* process e⁻ + GaH2(OH) → GaH2⁻ + OH (DEA, gas phase): CCSD(T)//ωB97X-D3(BJ) (remark: not checked against measurements) minimum energy thermochemically required for the reaction at 0 K 3.48 eV
* gas-phase DEA reaction InF2(OH) + e⁻ → InF(OH) + F⁻: CCSD(T)//ωB97X-D3(BJ) (remark: not checked against measurements) minimum energy thermochemically required for the reaction at 0 K 1.19 eV
* gas-phase dissociative ionization e⁻ + TiCpF3 → TiF3⁺ + Cp + 2 e⁻: B2GP-PLYP-D3(BJ)//ωB97X-D3(BJ) (remark: not checked against measurements) minimum energy thermochemically required for the reaction at 0 K 12.63 eV
* gas-phase dissociative electron attachment e⁻ + SeH(vinyl) → Se(vinyl)⁻ + H: B2GP-PLYP-D3(BJ)//ωB97X-D3(BJ) (remark: not checked against measurements) minimum energy thermochemically required for the reaction at 0 K 0.98 eV
* gas-phase dissociative electron attachment e⁻ + As(OMe)3 → As(OMe)2⁻ + OCH3: r²SCAN-D4//ωB97X-D3(BJ) (remark: not checked against measurements) minimum energy thermochemically required for the reaction at 0 K 2.23 eV
* the gas-phase dissociative electron attachment e⁻ + FeOBr → FeBr⁻ + O: PBE0-D3(BJ)//ωB97X-D3(BJ) (remark: not checked against measurements) minimum energy thermochemically required for the reaction at 0 K 2.88 eV
* gas-phase dissociative ionization e⁻ + InH3(PMe3) → InH3 + PMe3⁺ + 2 e⁻: B2GP-PLYP-D3(BJ)//ωB97X-D3(BJ) (remark: not checked against measurements) minimum energy thermochemically required for the reaction at 0 K 8.63 eV
* gas-phase DEA reaction CrO2I2 + e⁻ → CrOI2 + O⁻: CCSD(T)//ωB97X-D3(BJ) (remark: not checked against measurements; some of this molecule's thresholds have a large triples correction; spin-contaminated) minimum energy thermochemically required for the reaction at 0 K 3.30 eV